Calculated properties

[Zn(C₂H₆O₇P₂)(H₂O)₄] in water (octahedral, singlet, ligand bound by 2 phosphoryl O, protonated at alcohol O and phosphoryl O ×2; ligand, in any protonation state: 1-hydroxyethane-1,1-diphosphonate) was studied in B3LYP-D4/C-PCM with no outer waters, where its shortest bond length from Zn to the ligand's phosphoryl O equals 2.084 Å, its longest bond length from Zn to the ligand's phosphoryl O equals 2.093 Å, its length of the shortest Zn–OH₂ bond equals 2.145 Å and its longest Zn–OH2 bond length equals 2.155 Å.
Within B3LYP-D4/C-PCM with no outer waters, [Zn(H₂P₂O₇)(H₂O)₄] in water (octahedral, singlet, ligand bound by 2 phosphoryl O, protonated at phosphoryl O ×2; ligand, in any protonation state: pyrophosphate) is found to have a shortest bond length from Zn to the ligand's phosphoryl O of 2.063 Å, a longest bond length from Zn to the ligand's phosphoryl O of 2.098 Å, a length of the shortest Zn–OH₂ bond of 2.139 Å and a longest Zn–OH2 bond length of 2.174 Å.